As measured, Fe3C (cementite, Pnma) has a saturation moment per atom of 1.2 μB (291 K, average per Fe atom at 18 C). AM05 predicts that Fe3C (R-3c) (spins parallel) has a total magnetic moment per atom of 1.27 μ_B/atom.
PBEsol+U+SOC predicts that monoclinic AmI₂ (P2₁/c) has a total magnetic moment per atom of 2.25 μ_B/atom.
r2SCAN gives rhombohedral LaCrH₆ (R3̄m) (remark: not the ground state) a total magnetic moment per atom of 0.38 μ_B/atom.
r2SCAN+rVV10 predicts that orthorhombic ordered V₂NbMo₀.₅W₀.₅Se₈ (Amm2) has a total magnetic moment per atom of 0.17 μ_B/atom.
r2SCAN gives tetragonal Co₄AuSn₅ (P4/mmm) a total magnetic moment per atom of 0.39 μ_B/atom.
MS0 gives trigonal CoNiCu₉Al (P3m1) a total magnetic moment per atom of 0.15 μ_B/atom.
HISS predicts that hexagonal CoPtCu₆ (P6̄m2) has a total magnetic moment per atom of 0.24 μ_B/atom.
MS-PBEl predicts that CoAg2Cu3 (P3m1) has a total magnetic moment per atom of 0.32 μ_B/atom.
r2SCAN predicts that monoclinic GdVO₄ (P2/c) (with the lattice vectors of GdTaO₄) has a total magnetic moment per atom of 1.17 μ_B/atom.
HSE06 predicts that orthorhombic IrCr₂AsO₈ (Cmmm) (remark: doubtful) has a total magnetic moment per atom of 0.33 μ_B/atom.
PBEsol+SOC predicts that rhombohedral CaReF₆ (R3̄) has a total magnetic moment per atom of 0.36 μ_B/atom.
HSE06 predicts that cubic ordered Hf₀.₅Zr₀.₅Fe₂ (F4̄3m) (ε = +2% along [001], all other strain components zero) has a total magnetic moment per atom of 1.32 μ_B/atom.
r2SCAN predicts that ZrVF6 (I4/mmm) has a total magnetic moment per atom of 0.00 μ_B/atom.
r2SCAN+SOC gives tetragonal Pd₂NiGa (P4/mmm) a total magnetic moment per atom of 0.18 μ_B/atom.
r2SCAN+rVV10 gives monoclinic CrBi₃Se₆S₂ (C2/m) (with the lattice vectors of CrSb₃Se₆S₂) a total magnetic moment per atom of 0.16 μ_B/atom.
r2SCAN predicts that tetragonal Nb₂Mn₃Al (P4/mmm) (with the lattice vectors of V₂Mn₃Al) has a total magnetic moment per atom of 0.68 μ_B/atom.
HSE06 gives tetragonal CuMn₂InS₄ (I4̄2m) (with the lattice vectors of CuMn₂InSe₄) a total magnetic moment per atom of 0.00 μ_B/atom.
v2-sregTM predicts that monoclinic Ta₂MnSe₄ (C2/m) (↑↑ spin arrangement) has a total magnetic moment per atom of 0.66 μ_B/atom.
Experimentally, unstrained TiFe2Al (phase not stated) has a saturation moment per atom of 0.0275 μB (4.2 K). WC predicts that tetragonal TiFe₂Al (P4/mmm) ((100)-plane biaxial strain: -2.25%) has a total magnetic moment per atom of 0.03 μ_B/atom.
When unstrained Ni3Fe (Cu3Au type, Pm-3m) is measured, the saturation moment per atom is 1.2 μB (0 K, ordered state). r2SCAN gives L12 Ni3Fe (Pm-3m) (+4.5% biaxial strain in the (111) plane, other dimensions held) a total magnetic moment per atom of 1.35 μ_B/atom.
optPBE-vdW gives orthorhombic SrMnIrAs₂ (F222) a total magnetic moment per atom of 0.00 μ_B/atom.
mBEEF gives cubic Cs₂RuF₆ (Fm3̄m) a total magnetic moment per atom of 0.22 μ_B/atom.
r2SCAN gives tetragonal ordered Mn₂CoSi₀.₅Ge₀.₅ (P4̄m2) (remark: doubtful) a total magnetic moment per atom of 0.75 μ_B/atom.
SCAN gives trigonal Li₂MoF₆ (P312) a total magnetic moment per atom of 0.22 μ_B/atom.